NbVO4 (P21/c) was studied in r²SCAN+U, where its elastic shear modulus equals 84.8 GPa, its elastic modulus (E) equals 222 GPa, its Poisson ratio (ν) equals 0.31, its crystallographic density D_x equals 5.24 g cm⁻³, its bulk modulus equals 193 GPa and its elastic anisotropy (universal index) equals 0.30. Within r²SCAN+U, CaFe2(P2O7)2 (P-1) is found to have an elastic shear modulus of 47.3 GPa, an elastic modulus (E) of 118 GPa, a Poisson ratio (ν) of 0.25, a crystallographic density D_x of 3.29 g cm⁻³, a bulk modulus of 70.4 GPa and an elastic anisotropy (universal index) of 1.3.